| Compound | System | Theory | Remark | Result |
|---|---|---|---|---|
| clean ruthenium (0001) surface | reaction [C4H9S]* + Ru(EtCp)2 → EtCp* + [C4H9S]Ru(EtCp) (Ru(EtCp)2 = bis(ethylcyclopentadienyl)ruthenium) at a full inhibitor layer of butanethiol (bound by BuSH → C4H9S* + ½ H2; 5.7 per nm²), 1.57 nm² surface unit cell, gas-phase pressure of 10 Pa | transition-state theory on rev-vdW-DF2//r2SCAN+rVV10 | not checked against measurements; from a constrained structure, not a true saddle; the final products' energy is unknown; with estimated vibrations | log10 of the net turnover frequency in s⁻¹ at 150 °C, neglecting competing reactions -98.1; log10 of the net turnover frequency in s⁻¹ at 250 °C, neglecting competing reactions -79.7; log10 of the net turnover frequency in s⁻¹ at 350 °C, neglecting competing reactions -67.1 |
| amorphous Al₂O₃ with 7.2 OH per 100 Å² of surface | reaction [C2H3O2]* + Ru(EtCp)2 → EtCp* + [C2H3O2]Ru(EtCp)* (Ru(EtCp)2 = bis(ethylcyclopentadienyl)ruthenium) at a full inhibitor layer of acetic acid (bound by AcOH + OH* → C2H3O2* + H2O; 5.4 per nm²), 1.11 nm² surface unit cell, gas-phase pressure of 10 Pa | transition-state theory on r2SCAN+rVV10 | not checked against measurements; crowded by its periodic images; from a constrained structure, not a true saddle; one patch of a glass that a learned potential made; the final products' energy is unknown; the reference layer relaxed to a lower form; the slab has a lower form; with estimated vibrations | log10 of the net turnover frequency in s⁻¹ at 150 °C, neglecting competing reactions -54.9; log10 of the net turnover frequency in s⁻¹ at 250 °C, neglecting competing reactions -44.8; log10 of the net turnover frequency in s⁻¹ at 350 °C, neglecting competing reactions -38.0 |
| clean tungsten (110) surface | reaction [S]* + Ru(EtCp)2 → EtCp* + [S]Ru(EtCp)* (Ru(EtCp)2 = bis(ethylcyclopentadienyl)ruthenium) at a full inhibitor layer of butanethiol (bound by BuSH → C4H9* + S* + ½ H2; 2.7 per nm²), 1.48 nm² surface unit cell, gas-phase pressure of 10 Pa | transition-state theory on optB88-vdW//r2SCAN+rVV10 | not checked against measurements; a product has no bond to the surface, and might desorb; an unconfirmed saddle; the product can fall back, so it assumes a further step that takes 1 s; the separated products may be too high; with estimated vibrations | log10 of the net turnover frequency in s⁻¹ at 150 °C, neglecting competing reactions -25.6; log10 of the net turnover frequency in s⁻¹ at 250 °C, neglecting competing reactions -23.6; log10 of the net turnover frequency in s⁻¹ at 350 °C, neglecting competing reactions -22.2 |
| amorphous SiO₂ with 4.1 OH per 100 Å² of surface | reaction MoF6 → MoF5* + F* at a full inhibitor layer of acetic acid (bound by AcOH + OH* → C2H3O2* + H2O; 3.4 per nm²), 1.45 nm² surface unit cell, gas-phase pressure of 10 Pa | transition-state theory on rev-vdW-DF2//r2SCAN+rVV10 | not checked against measurements; an unconfirmed saddle; one patch of a glass that a learned potential made; the product can fall back, so it assumes a further step that takes 1 s; the slab has a lower form; with estimated vibrations | log10 of the net turnover frequency in s⁻¹ at 250 °C, neglecting competing reactions -15.3; log10 of the net turnover frequency in s⁻¹ at 400 °C, neglecting competing reactions -15.2; log10 of the net turnover frequency in s⁻¹ at 550 °C, neglecting competing reactions -15.1 |
| amorphous Si₃N₄ surface with 4.3 NH₂ nm⁻² and 4.3 NH nm⁻² | reaction N-H* + IiPr → N* and (IiPr·H)* (IiPr = 1,3-diisopropylimidazol-2-ylidene), 2.33 nm² surface unit cell, gas-phase pressure of 10 Pa | transition-state theory on ωB97M-V//r2SCAN+rVV10 | r2SCAN+rVV10 missed its lab check on sticking probabilities; its edge-sharing tetrahedra may be unusually reactive; one patch of a glass that a learned potential made; the product can fall back, so it assumes a further step that takes 1 s; the slab has a lower form | log10 of the net turnover frequency in s⁻¹ at 150 °C, neglecting competing reactions -5.5; log10 of the net turnover frequency in s⁻¹ at 250 °C, neglecting competing reactions -7.1; log10 of the net turnover frequency in s⁻¹ at 350 °C, neglecting competing reactions -8.2; log10 of the net turnover frequency in s⁻¹ at 450 °C, neglecting competing reactions -9.0 |
| pristine (100) surface of TiN | reaction MoOCl4 → MoOCl3* + Cl* at a full inhibitor layer of bis(dimethylamino)dimethylsilane (bound by SiMe2(NMe2)2 → SiC4H12N* + C2H6N*; 1.1 per nm²), 1.78 nm² surface unit cell, gas-phase pressure of 10 Pa | transition-state theory on rev-vdW-DF2//r2SCAN+rVV10 | not checked against measurements; the product can fall back, so it assumes a further step that takes 1 s; with estimated vibrations | log10 of the net turnover frequency in s⁻¹ at 250 °C, neglecting competing reactions -8.2; log10 of the net turnover frequency in s⁻¹ at 400 °C, neglecting competing reactions -6.2; log10 of the net turnover frequency in s⁻¹ at 550 °C, neglecting competing reactions -5.0 |
| clean copper (111) surface | reaction [C5H4N]* + HfCl4 → Cl* + [C5H4N]HfCl3* at a full inhibitor layer of pyridine (bound by pyridine → C5H4N* + ½ H2; 4.7 per nm²), less one molecule per cell,, 1.48 nm² surface unit cell, gas-phase pressure of 10 Pa | transition-state theory on rev-vdW-DF2//r2SCAN+rVV10 | not checked against measurements; from a constrained structure, not a true saddle; the product can fall back, so it assumes a further step that takes 1 s; with estimated vibrations | log10 of the net turnover frequency in s⁻¹ at 150 °C, neglecting competing reactions -15.7; log10 of the net turnover frequency in s⁻¹ at 250 °C, neglecting competing reactions -15.0; log10 of the net turnover frequency in s⁻¹ at 350 °C, neglecting competing reactions -14.5 |
| amorphous TiO₂ with 4.1 OH per 100 Å² of surface | reaction O-[C6H11]* + Hf(NMe2)4 → O-Hf(NMe2)3* + [C6H11]NMe2 (Hf(NMe2)4 = tetrakis(dimethylamido)hafnium) at a full inhibitor layer of 3-hexyne (bound by hexyne + H* → C6H11*; 2.7 per nm²), 1.46 nm² surface unit cell, gas-phase pressure of 10 Pa | transition-state theory on HSE06-D3(BJ)//r2SCAN+rVV10 | not checked against measurements; one patch of a glass that a learned potential made; with estimated vibrations | log10 of the net turnover frequency in s⁻¹ at 150 °C, neglecting competing reactions -11.4; log10 of the net turnover frequency in s⁻¹ at 250 °C, neglecting competing reactions -10.4; log10 of the net turnover frequency in s⁻¹ at 350 °C, neglecting competing reactions -9.8 |
| amorphous HfO2 with 6.7 OH per nm² | reaction O-H* + MoO2Cl2 → O-MoO2Cl* + HCl at a full inhibitor layer of (dimethylamino)trimethylsilane (bound by SiMe3(NMe2) + H* → SiC3H9* + C2H7N; 2.5 per nm²), 1.19 nm² cell, gas at 10 Pa | transition-state theory on rev-vdW-DF2//r2SCAN+rVV10 | not checked against measurements; an unconfirmed saddle; one patch of a glass that a learned potential made; with estimated vibrations | log10 of the net turnover frequency in s⁻¹ at 250 °C, neglecting competing reactions -0.8; log10 of the net turnover frequency in s⁻¹ at 400 °C, neglecting competing reactions -0.8; log10 of the net turnover frequency in s⁻¹ at 550 °C, neglecting competing reactions -0.7 |
| bare Mo(110) | reaction Mo(cht)(CO)3 → Mo(cht)(CO)3* (between the inhibitors; Mo(cht)(CO)3 = tricarbonyl(cycloheptatriene)molybdenum) at a full inhibitor layer of (dimethylamino)trimethylsilane (bound by SiMe3(NMe2) → SiC5H14N* + ½ H2; 2.0 per nm²), 1.54 nm² cell, gas at 10 Pa | transition-state theory on r2SCAN+rVV10 | not checked against measurements; from a constrained structure, not a true saddle; the inhibitors move aside, over an unknown barrier; the top may be a constrained point on the way into the layer; with estimated vibrations | log10 of the net turnover frequency in s⁻¹ at 150 °C, neglecting competing reactions 0.0; log10 of the net turnover frequency in s⁻¹ at 250 °C, neglecting competing reactions -0.8; log10 of the net turnover frequency in s⁻¹ at 350 °C, neglecting competing reactions -1.3 |
| amorphous Ta2O5 with 4.7 OH per nm² | reaction O-H* + Ru(EtCp)2 → O-Ru(EtCp)* + EtCpH (Ru(EtCp)2 = bis(ethylcyclopentadienyl)ruthenium) at a full inhibitor layer of trimethoxy(propyl)silane (bound by Si(nPr)(OMe)3 + H* → SiC5H13O2* + CH4O; 1.6 per nm²), less one molecule per cell,, 1.27 nm² cell, gas at 10 Pa | transition-state theory on HSE06-D3(BJ)//r2SCAN+rVV10 | not checked against measurements; from a constrained structure, not a true saddle; one patch of a glass that a learned potential made; the product can fall back, so it assumes a further step that takes 1 s; the slab has a lower form; with estimated vibrations | log10 of the net turnover frequency in s⁻¹ at 150 °C, neglecting competing reactions -12.6; log10 of the net turnover frequency in s⁻¹ at 250 °C, neglecting competing reactions -10.1; log10 of the net turnover frequency in s⁻¹ at 350 °C, neglecting competing reactions -7.8 |
| hydroxylated m-ZrO₂(1̄11) surface (4.5 bridging OH/nm²) | reaction [C2H5O]* + Hf(NMe2)4 → NMe2* + [C2H5O]Hf(NMe2)3 (Hf(NMe2)4 = tetrakis(dimethylamido)hafnium) at a full inhibitor layer of ethanol (bound by EtOH + OH* → C2H5O* + H2O; 4.5 per nm²), 1.33 nm² surface unit cell, gas-phase pressure of 10 Pa | transition-state theory on rev-vdW-DF2//r2SCAN+rVV10 | not checked against measurements; from a constrained structure, not a true saddle; other bonds change too; with estimated vibrations | log10 of the net turnover frequency in s⁻¹ at 150 °C, neglecting competing reactions -22.9; log10 of the net turnover frequency in s⁻¹ at 250 °C, neglecting competing reactions -20.1; log10 of the net turnover frequency in s⁻¹ at 350 °C, neglecting competing reactions -18.2 |